First-principles data

Sr6Y2Al4O15 [#5], (100) surface plane, top layer O, then O and SrYO, from the bulk band edges
functional: HSE06
conduction band minimum below the vacuum level: 1.1 eV

normal spinel dimagnesium titanate, point defect Al_Ti
functional: r2SCAN with HSE06 band edges
remark: further charges may be stable
unpaired-spin count for q = 0: 1
unpaired-spin count for q = -1: 0.00

YIrAl [#62], (001) surface plane, top layer Y, then Ir
functional: r2SCAN
vertical relaxation of surface yttrium (negative towards the centre of the slab): -0.04 Å

Zr6CuO [#2], (121) surface plane, top layer 2 Zr, then Zr2CuO
functional: r2SCAN
vertical relaxation of surface zirconium (negative towards the centre of the slab): -0.11 Å

indium gallium zinc oxide (InGaZnO4) [#10], nearest-neighbor Al_Ga–F_O pair, an ordered alloy
functional: HSE06
spin magnetic moment in the +1 charge state: 0 μ_B

BiMnS2Cl [Pnma], (001) surface, ending in Bi over SCl, from the bulk band edges
functional: r2SCAN
conduction band minimum below the vacuum level: 2.7 eV

Sr0.246Ca0.754O [#225], randomly mixed alloy
functional: HSE06
theoretical electronic band gap E_g with SOC included: 5.13 eV
theoretical minimum direct band gap: 5.43 eV
theoretical band-gap bowing: 0.25 eV

tetragonal hafnium(IV) oxide, point defect Hf_i, in the growth that favours it most
functional: r2SCAN with HSE06 band edges
remark: further charges may be stable
midgap formation energy: -0.12 eV

MgMn2Se3 [Immm], (103) surface, ending in MgMn2Se3 over MgMn2Se3
functional: r2SCAN
direction-averaged surface stress (tensile positive): 1.6 N/m

MgHgTe2 [#122], point defect Li_Mg, in the growth that favours it most
functional: r2SCAN+rVV10 with HSE06 band edges
formation energy at the VBM for charge state +1: 0.66 eV
formation energy at the VBM for charge state -1: 1.07 eV

LaPdGe2 [#63], (001) surface plane, top layer LaPdGe2, then LaPdGe2
functional: r2SCAN
work function φ: 3.8 eV

Hf3TiSb2 [#71], (101) surface plane, top layer Sb, then Hf
functional: r2SCAN
work function φ: 4.3 eV

AgCuAl2Te4 [#82], point defect N_Te
functional: HSE06
(1-/0) defect level above the top of the valence band: 0.08 eV
(1-/0) defect level below the bottom of the conduction band: 2.04 eV

pyrochlore Y2Ge2O7 [Fd-3m], Zr on Y's site
functional: r2SCAN with HSE06 band edges
remark: further charges may be stable
emission bandwidth at 300 K for hole capture by a center of charge 0: 0.64 eV

CdSbS2Cl [#62], point defect V_Cl
functional: DD-RSH-CAM
remark: further charges may be stable
(1-/1+) defect level above the top of the valence band: 2.05 eV
(1-/1+) defect level below the bottom of the conduction band: 0.60 eV

scheelite-type zirconium(IV) silicate, (101) surface plane, top layer ZrO, then O
functional: r2SCAN
vertical relaxation of surface oxygen (negative towards the centre of the slab): 0.25 Å
vertical relaxation of surface zirconium (negative towards the centre of the slab): -0.28 Å